Computed values

optB88-vdW run on PtCoCa2N (P4/mmm) finished: formation energy from the elements = -0.87 eV/atom
DFT (LDA) run on rocksalt GaSb finished: DOS near E_F (about ±0.2 eV) = 0.543 states/eV per atom, ⟨v_F⟩ = 11.84 10⁵ m/s, energy difference ΔE with respect to the zincblende phase = 157.0 meV per atom
DFT (LDA) run on InScAl3Sb5 (Imm2) finished: harmonic average of the effective mass of holes over crystal directions = 0.371 m₀
DFT (PBEsol) run on AuPd2La (P4/mmm) finished: formation energy from the elements = -0.71 eV/atom
PBE0 run on Mg2Ca2AsSe2Cl (Imm2) finished: cell volume per atom = 23.7 A^3/atom
hybrid DFT (HSE06) run on BiNa2Cs (Pmmn), -1% uniaxial strain along [010] finished: calculated E_g = 0.37 eV
hybrid DFT (HSE06) run on MgBaAs2 (P-6m2) finished: calculated E_g = 0.00 eV
PET-MAD-S 1.6 (machine-learned potential) run on AlMg2Ca3 (P4/mmm) finished: G_H = 17.60 GPa, Young's modulus E in the Hill approximation = 43.81 GPa, elastic modulus C11 = 39.58 GPa, elastic modulus C12 = 20.55 GPa, elastic modulus C13 = 25.14 GPa, elastic modulus C33 = 36.52 GPa
DFT (r2SCAN) run on Zn2Ga2Sn (P-3m1) finished: cell volume per atom = 19.8 A^3/atom
PET-OMat-S (machine-learned potential) run on half-Heusler CuMgSb, on the lattice of MgRhSb finished: lowest zone-center optical phonon frequency (negative if imaginary) = 153.3 1/cm
DFT (PBEsol) run on AlLiK2H6 (Fm-3m), -0.8% biaxial strain in the (001) plane finished: lowest zone-center optical phonon frequency (negative if imaginary) = 152.9 1/cm, mean clamped-ion dielectric constant = 3.684, long-wavelength index of refraction (isotropic average) = 1.919, linear birefringence (e-ray index minus o-ray index) = 0.009
HISS run on NbMnFeSn (F-43m) finished: elastic modulus C44 = 165.7 GPa, ν_VRH = 0.224, speed of sound (longitudinal, polycrystalline) = 6.798 km s⁻¹, v_t (polycrystal) = 4.052 km s⁻¹, Θ_D (elastic) = 555.6 K
AM05 run on TaLa2NaS4O2 (P1) (remark: doubtful: it includes the strain energy of another functional's geometry) finished: E_mix (ref. NaLa2TaO6 and NaLa2TaS6, both R3) = -63.88 meV per atom
DFT (PBEsol) run on Ta2PdSb3 (P-4m2), on the lattice of Zr2PdSb3 (remark: without LO-TO splitting) finished: highest Γ-point phonon frequency = 166 1/cm
DFT (PBEsol) run on Sn8Rh3Ru (P422) finished: DOS near E_F (about ±0.4 eV) = 0.415 states/eV per atom, G_H = 62.10 GPa, Young's modulus E in the Hill approximation = 160.5 GPa, highest zone-center phonon frequency of the computed cell = 242.7 1/cm, ν_VRH = 0.292, speed of sound (longitudinal, polycrystalline) = 4.662 km s⁻¹
PET-MAD-S 1.6 (machine-learned potential) run on Mg2SiO4 (I-42d) finished: lattice thermal conductivity at 300 K, averaged over x, y and z = 7.921 W/mK, κ_lat ⊥ c at 300 K = 8.042 W/mK, κ_L along the c axis at 300 K = 7.678 W/mK, directionally averaged lattice thermal conductivity at 300 K without isotope scattering = 7.989 W/mK; vs measured: Mg2SiO4 (Pnma): thermal conductivity 0.034 W/(cm K) (ceramic, 298 K, sintered, bulk density 2.8 g/cm3); Mg2SiO4 (forsterite, Pnma): thermal conductivity 3.3 W/(m K) (ceramic)
SevenNet-0 (machine-learned potential) run on Mg4CuAg2 (R-3m) finished: lowest zone-center optical phonon frequency (negative if imaginary) = 52.90 1/cm
PET-OMat-S (machine-learned potential) run on RhPtMo2 (Cmmm) finished: cell volume per atom = 15.0 A^3/atom
hybrid DFT (HSE06) run on BaPdGe3 (I4mm), at 1 GPa finished: lowest zone-center optical phonon frequency (negative if imaginary) = 99.92 1/cm
rVV10 run on CdI2-type HfS2 finished: calculated E_g = 0.98 eV; vs measured: band gap 1.96 eV (n-type)
DFT (PBEsol) run on HgCd2Se3 (Imm2) finished: cell volume per atom = 28.5 A^3/atom
DFT (r2SCAN) run on Ca3PBr3 (Pm-3m), -1.5% uniaxial strain along [001], other dimensions held finished: strain energy = 2.013 meV per atom, uniaxial stress σ (positive in tension) = -1.539 GPa
PBEsol+D3(BJ) run on In3CuP2S2 (P-4m2) finished: formation energy from the elements = -0.35 eV/atom
DFT (r2SCAN) run on NbN (I41md), -2.4% biaxial strain in the (001) plane finished: strain energy = 34.08 meV per atom, mean in-plane normal stress in the tension-positive convention = -21.46 GPa